Calculated properties

freestanding (011)-oriented ZrO2 thin film 8 cation layers thick, cut from the ferroelectric orthorhombic Pca2_1 phase, polar c axis, 1 O replaced by 2 Cl apiece on each surface per 38 Å² cell, faces labeled by the as-cut polarization; r²SCAN+rVV10 (remark: not checked against measurements; the film left that phase as it relaxed, and what it became depends on the search; the bare film is only metastable); energy change from the bare film (per O replaced by 2 Cl, taking up HCl and giving off H2O, negative if favorable): -2.798 eV
cubic gallium antimonide, V(Ga), charge -3, atom: Ga with 4 Sb at 2.63 to 2.68 Å, 4.2 Å from the defect; r²SCAN ΔSCF (remark: such values missed their lab check, which had only other elements; one k-point can split like atoms by about 0.3 eV); core-level Ga 2p binding-energy shift (relative to the perfect crystal): -0.68 eV; initial-state part of the Ga 2p shift (relative to the perfect crystal): -0.67 eV; final-state (screening) part of the Ga 2p shift (relative to the perfect crystal): -0.01 eV
the reaction Rh(hfac)(CO)2* → Rh(hfac)(CO)* + CO* on Rh(211) precovered with 11.2 B per nm², 1.78 nm² cell, hfac: hexafluoroacetylacetonate; rev-vdW-DF2 (remark: this method missed its lab check on clean surfaces' barriers); activation barrier from the adsorbed reactant: 0.14 eV; energy of the transition state relative to the gas-phase reactant: -3.13 eV
disilicon dinitride oxide (Cmc21), F(O)-P(Si) associate, ground-state configuration in each charge state; DFT-HSE06 (remark: not checked against measurements); transition level above valence band (0/-2): 5.24 eV; pressure coefficient of the transition level's height above the valence band (0/-2): 33 meV/GPa; pressure coefficient of the transition level's depth below the conduction band (0/-2): 25 meV/GPa
wurtzite-type GaN with strontium substituted on 12.5% and tin on 12.5% of the cation sites, zero external stress, single Ga36Sr6Sn6N48 SQS cell, lowest-lying free (unconstrained) switching path found, 48-f.u. cell; DFT-r2SCAN (remark: not checked against measurements); switching barrier: 76.4 meV per formula unit
α-cristobalite SiO2(101) with 4.9 single silanols per nm², surface O atom (bonded to H and Si, and to Hf of the adsorbate; donating an H bond to O; 0.1 Å above the adsorbate-free surface's top heavy atom) beside the adsorbed product of the step O-Hf(NEtMe)3* + O → O-HfO(NEtMe)2* + NEtMe (earlier: Hf(NEtMe)4 binds at O-H and loses NEtMe as HNEtMe), coverage 0.61 per nm²; r²SCAN ΔSCF on r²SCAN+rVV10 geometries (remark: its lab check passed, but had no case like this; the product may have lower forms); core-level O 1s binding energy (from the vacuum level of the adsorbate-free surface, calibrated to one measured line): 538.48 eV; core-level O 1s binding-energy shift (relative to the substrate's own line): 0.50 eV; initial-state part of the O 1s shift (relative to the substrate's own line): 0.56 eV; final-state (screening) part of the O 1s shift (relative to the substrate's own line): -0.06 eV
monoclinic hafnia (P21/c), Sc(Hf)-Ta(Hf) associate, charge +1, spin 1/2, about C1 symmetry, nucleus: Hf with 7 O at 2.04 to 2.21 Å, 2.14 Å from the atom with the most spin; DFT-HSE06 (remark: the isotropic part lacks core polarization); principal ¹⁷⁷Hf hyperfine value (smallest in size): -17.6 MHz; principal ¹⁷⁷Hf hyperfine value (middle in size): -18.6 MHz; principal ¹⁷⁷Hf hyperfine value (largest in size): -20.5 MHz
a-Zn2SiO4, reaction Zn-O + H2 → Zn-H + H-O of one molecule with one Zn-O bond, one site picked for a low TS, d(Zn–O) = 3.4 Å, CN(attacked Zn) = 3 O, CN(leaving O) = 1 Si + 1 Zn, angles to the bond at O = 107°, 120°; transition-state theory on r²SCAN+rVV10 (remark: not checked against measurements; a learned potential made the glass; other bonds change too; the search is unsure in glasses with a metal; reducing the cations instead may be far more favourable; the attacked bond doesn't fully break; no tunnelling or back reaction); log10 of the rate constant in s⁻¹ (once the molecule is beside the bond, 400 °C): 11.6; log10 of the rate constant in s⁻¹ (once the molecule is beside the bond, 900 °C): 11.7
a-InGaZnO4 (6.9 OH/nm²), band of the W-F stretch of F bonded to W (mixed with the bend of OH bonded to Ga and W; the higher in wavenumber of 2 such; one mode per cell) at the reacting site after the step O-H* + WF6 → O-WF5* + HF, lateral cell size 1.2 nm²; DFT-PBEsol (remark: not checked against measurements; one small patch, and a learned potential made the glass; the product may have lower forms); infrared intensity (per cell, field normal to the surface): 15 km/mol
a-Nb2O5, reaction Nb-O + CH3OH → Nb-OCH3 + H-O of one molecule with one Nb-O bond, attack on Nb bonded to 5 O, cleaving one 1.8 Å bond to O that bridges 2 Nb at 142°, site chosen for low product energy; transition-state theory on r²SCAN+rVV10 (remark: not checked against measurements; a learned potential made the glass; other bonds change too; the search is unsure in glasses with a metal; the attacked bond doesn't fully break; no tunnelling or back reaction); log10 of the rate constant in s⁻¹ (once the molecule is beside the bond, 400 °C): 7.0; log10 of the rate per bond in s⁻¹ (in equilibrium with the gas at 1 bar, 400 °C): 0.6; log10 of the rate constant in s⁻¹ (once the molecule is beside the bond, 900 °C): 9.7; log10 of the rate per bond in s⁻¹ (in equilibrium with the gas at 1 bar, 900 °C): 1.9
tantalum nitride (P-62m), vacancy-mediated Zr diffusion, substitutional on the Ta site, paired with V_Ta; optB86b-vdW on r²SCAN geometries (remark: not checked against measurements; activation energies built on it missed their lab check); migration barrier (within the (001) plane): 3.57 eV; upper bound on the migration barrier (in all three dimensions): 4.05 eV; top of the highest hop in which the guest moves (above the lowest guest-vacancy pair): 2.75 eV
bare Ir(111) surface, Al atom (bonded to H and 2 C) of intact adsorbed AlHMe2, surface coverage 0.98 nm⁻²; RPBE ΔSCF on r²SCAN+rVV10 geometries (remark: its lab check passed, but had no case like this; its calibration, in a metal, may not carry over; at best metastable, as a reacted form is lower; a charge-transfer final state, so the main line may lie higher); core-level Al 2p3/2 binding energy (from the Fermi level, calibrated to one measured line): 73.24 eV
gaseous CoF4, name: cobalt tetrafluoride; G0W0@ωB97X-D3(BJ)//ωB97X-D3(BJ) (remark: not checked against measurements); binding energy of occupied level 7 (counted from the highest, with levels of like energy grouped): 17.1 eV; binding energy of occupied level 8 (counted from the highest, with levels of like energy grouped): 17.2 eV; binding energy of occupied level 9 (counted from the highest, with levels of like energy grouped): 18.5 eV; binding energy of occupied level 10 (counted from the highest, with levels of like energy grouped): 20.6 eV; binding energy of occupied level 11 (counted from the highest, with levels of like energy grouped): 36.5 eV; binding energy of occupied level 12 (counted from the highest, with levels of like energy grouped): 37.6 eV
pristine Mo(110), band of the antisymmetric deformation of CH3 bonded to three Mo (the higher in wavenumber of 2 such; one mode per cell) at the reacting site after the step InMe3 → InMe2* + Me*, lateral cell size 1.1 nm²; r²SCAN+rVV10 (remark: not checked against measurements; the product may have lower forms); infrared intensity (per cell, field normal to the surface): 0.3 km/mol
bare WC(0001), ending in W, ordered monolayer of the thiol C18H38S (R-SH → RS* + ½ H2, R = octadecyl), 4.55 molecules per nm², 1 per cell; optB88-vdW on rev-vdW-DF2 geometries (remark: not checked against measurements); reaction energy per molecule (from the uncoated surface and the gas, negative if favourable): -4.50 eV
Si on Ga's site with added H near the interface of Al2O3 on GaN(0001), in the GaN, 3.5 Å away from interface 1 with Al2O3, gallium face (0001); HISS (remark: one site in one model; one charge is only metastable; the passivant doesn't stay bonded at the defect; its depth differs with its charge; the same calculation in HSE06 missed its lab check); transition level above valence band of GaN (+2/+1): 4.32 eV